First-principles data

formula  space group  system  method  first structural phase transition temperature (change in average-structure symmetry, MD with a universal MLIP) [K]
PtPd₃Ca₂As₃  Imm2  temperature: 800  PET-MAD, by heating in classical dynamics  525